Computed values

crystal & system & method & remark & result \\
\hline
amorphous InZnO_x (In/Zn = 1/3) & O atom (bonded to 4 Zn; 3.40 Å from the defect) at an O vacancy (charge 0; the missing O was bonded to 2 In and 2 Zn; nearest metals Zn at 1.8 Å, In at 2.2 Å, In at 2.2 Å, Zn at 2.4 Å and Zn at 3.1 Å) & HSE06 on r2SCAN geometries & such values missed their lab check; a learned potential made the glass; it may ionize in a larger cell & C_Q (e²qQ/h) of ¹⁷O -2.66 MHz \\
Hf0.5Zr0.5O2:Zn (Pca2₁, 3.12% cation-site substitution, 1.56% of O sites vacant for charge balance) & epitaxially strained to the (001) plane of the polar phase at -2% biaxial strain, in its own lowest-energy orientation, single Zr16Hf15ZnO63 SQS & r²SCAN & not checked against measurements & ΔE relative to the polar Pca2_1 film -23.2 meV per formula unit \\